First-principles data

HfAsI in P21/m, no spin by r²SCAN+D4 → mass density 6.89 g/cm³
BeAs in I-4m2 by r²SCAN → mass density 4.27 g/cm³, E_hull (compound itself excluded from the hull) 10 meV per atom, cohesive energy of the solid 3.52 eV/atom
CaICl in P3m1 by HSE06 → calculated direct gap E_g^dir 5.17 eV
KAg3S2 in Fd-3m by r²SCAN with independent particles and HSE06's gap, where absorption reaches 1 per μm (remark: 0.44 eV above the gap) → absorption onset (α = 1 μm⁻¹) 2.77 eV
MgCoAs in P4/nmm by r²SCAN → max. atomic moment 1.08 Bohr magnetons, saturation magnetic polarisation J_s 0.00 T, magnitude of the spin polarisation of the Fermi-level density of states 0.0 %, energy change from FM to the most stable non-FM ordering -18 meV per magnetic atom
PtSnSe in Pca21 by r²SCAN → E_f -0.64 eV/atom
ordered K₀.₅Li₀.₅ZnBi in P-3m1, temperature: 300, doping: 20 by a constant relaxation time in r²SCAN with spin-orbit coupling → thermopower at 300 K for electron doping of 10²⁰ cm⁻³ within the constant scattering time approximation -54 uV/K, p-type Seebeck coefficient S (CRTA, p = 10²⁰ cm⁻³, T = 300 K) 136 uV/K
Li₃ICl₆ in P-1 by r²SCAN+D4 → mass density 2.41 g/cm³, E_hull (compound itself excluded from the hull) 37 meV per atom
SrPbTi2O6 in Pmc21 by r²SCAN (remark: without LO-TO splitting) → highest optical phonon frequency at Γ 827 1/cm
LaTcRuSi₂ in I-4m2 by r²SCAN → mean atomic volume 18.2 Å³ per atom
Pb₂Ta₃S₆ in R3m by LDA → mass density 8.71 g/cm³, density of states at the Fermi energy 0.46 per eV per atom
Sr(HF)₂(HF₂)F in Cmce by HSE06 → calculated direct gap E_g^dir 9.60 eV
NaNbOF4 in Cc by HSE06 → calculated bandgap energy 6.20 eV
NiPtInSb in P3m1 by r²SCAN → E_f -0.41 eV/atom
tetragonal Na₂ZnSnS₄ by r²SCAN → magnetization M 0.00 μB/atom
CaGaSn in P6₃/mmc, wavelength: 300, thickness: 10 by PBEsol → chroma 2, solar absorptance of a flat surface 43 %, visible light transmittance of a 10 nm thick film 13 %, photon-energy span of the hyperbolic band 0.00 eV
scheelite-type SrZnF₄ by HSE06 → optical dielectric constant 2.12, wavenumber of the softest optical phonon 74 1/cm, maximum phonon frequency ω_max 498 1/cm
germanane (GeH) in P-3m1 by r²SCAN+rVV10 → magnetization M 0.00 μB/atom
NaMgSb in P4/nmm by derived from G0W0 from r²SCAN → calculated absolute difference between the G0W0 band gap and 2.3 eV 0.25 eV
KAgMgTe₂ in I-4m2 by Boltzmann equation in r²SCAN+rVV10 → r²SCAN+rVV10 κ_l,avg at T = 300 K 0.73 W m⁻¹ K⁻¹
MoTcRh₂ in I-4m2 by r²SCAN → mass density 11.66 g/cm³, cohesive energy of the solid 5.78 eV/atom, density of states at the Fermi energy 0.992 per eV per atom
TlAgTe in Pnma by PBEsol → static dielectric constant 43.3
TiRuSi in Pnma by r²SCAN+rVV10 → LSPR quality factor −ε′/ε″ (λ = 633 nm) 0.00, optical reflectivity at a wavelength of 633 nm 54 %
K₂Al₂Sb₂O₇ in R-3m by r²SCAN → frequency of the highest optical mode at q = 0 neglecting LO–TO splitting 1035 1/cm, strongest IR peak wavenumber 734 1/cm, strength of the most intense infrared absorption line normalised to the summed strength of all lines 59 %, I_IR of the most intense line 4176 km/mol per formula unit, volume-normalized sum of all IR mode intensities 30.42 km/mol per Å³